| Compound | Symmetry | Case | Theory | Remark | Result | measured |
|---|---|---|---|---|---|---|
| orthorhombic LaGaO3 | Pnma | (120) surface | DFT-r2SCAN | - | surface formation energy 1.30 J/m^2 | - |
| HfTaC2 | R-3m | - | r2SCAN+rVV10 | - | crystallographic density Dx 13.66 g/cm^3; energy above the convex hull of competing phases -15 meV per atom; crystal binding energy relative to isolated atoms 8.58 eV per atom; N(EF) 0.27 per eV per atom | Ta0.5Hf0.5C (alloy, rock salt, Fm-3m): density 13.6 g/cm³ (X-ray diffraction) |
| CaLaCrTiO6 | Pc | - | DFT-r2SCAN | - | cell volume per atom 11.5 Å³/atom | - |
| (114) Mg3Al2Ge3 surface | Pnma | - | DFT-r2SCAN | perhaps lowered by a distortion | surface formation energy 0.72 J/m^2 | - |